crystal; symmetry; system; theory; result
HfPtS4; P-3m1; ε_biax = +2% in the (0001) plane, all other strains zero; LDA; "energy relative to the unstrained cell 10.11 meV/atom; mean in-plane stress, positive in tension 4.067 GPa"
geikielite (MgTiO3); R-3; -3% uniaxial strain along [0001]; vdW-DF-cx; "energy relative to the unstrained cell 6.904 meV/atom; uniaxial stress, positive in tension -6.800 GPa"
B3As2Sb; I-4m2; +1% biaxial strain in the (001) plane; r2SCAN; "energy relative to the unstrained cell 2.542 meV/atom; mean in-plane stress, positive in tension 2.693 GPa"
La6MoO12; R-3; +0.75% equibiaxial strain in (10-10); r2SCAN; "energy relative to the unstrained cell 1.118 meV/atom; mean in-plane stress, positive in tension 1.477 GPa"